Simulation summary

* bond scission HCOOH(a) → HCOO(a) + H(a) on Mo(321) with an ethylbenzene adlayer of 1.2 molecules/nm², 1.67 nm² cell, PhEt: ethylbenzene: rev-vdW-DF2 (remark: this method missed its lab check on clean surfaces' barriers; the clean surface's cell may differ in width) ΔE_TS relative to the clean surface (gas-phase reference for both) -0.20 eV
* reaction Ru(chd)(CO)3* → Ru(chd)(CO)2* + CO* on Ru(10-15) precovered with 5.9 O per nm², 1.69 nm² cell, chd: 1,3-cyclohexadiene: r2SCAN+rVV10//rev-vdW-DF2 (remark: the same calculation in rev-vdW-DF2 missed its lab check on clean surfaces' barriers; the layer rearranges into a higher form than its reference, and a lower one may exist; the search may have missed a lower arrangement of the layer; it binds differently on the clean surface) ΔE_TS relative to the clean surface (gas-phase reference for both) 1.75 eV
* CH3CH2I(a) → CH3CHI(a) + H(a) on Ir(111) precovered with 1.9 hexafluoroacetylacetonato ligands/nm², 1.61 nm² cell, hfac: hexafluoroacetylacetonate: RPBE//rev-vdW-DF2 (remark: the clean surface's cell may differ in width) ΔE_TS relative to the clean surface (gas-phase reference for both) 0.72 eV
* elementary step Si3H8* → SiH3SiH2SiH2* + H* on the Si-precovered (7.6 per nm²) Si-terminated IrSi(011) surface, axes b < a < c, supercell area of 1.57 nm²: optB88-vdW//rev-vdW-DF2 (remark: the same calculation in rev-vdW-DF2 missed its lab check on clean surfaces' barriers; it binds differently on the clean surface; the clean surface's value is doubtful) ΔE_TS relative to the clean surface (gas-phase reference for both) 0.43 eV
* reaction Rh(MeCp)(chd)* → Rh(MeCp)* + chd* on Rh(211) precovered with 7.9 O per nm², 1.78 nm² cell, chd: 1,3-cyclohexadiene: optB88-vdW//rev-vdW-DF2 (remark: the same calculation in rev-vdW-DF2 missed its lab check on clean surfaces' barriers; the barrier may be too high, as the path starts above the reactants' lowest state; the surface itself rearranges; the layer rearranges into a higher form than its reference, and a lower one may exist; it binds differently on the clean surface; the clean surface's value is doubtful) ΔE_TS relative to the clean surface (gas-phase reference for both) 2.57 eV